Formula & Space group & Method & Remark & Lowest singlet exciton binding energy based on G0W0 quasiparticle energies [eV] \\
\hline
Mg2HgZn2Se5 & I-4m2 & the Wannier-Mott model (on r²SCAN's masses and permittivity) & by the Wannier-Mott model & 0.0418 \\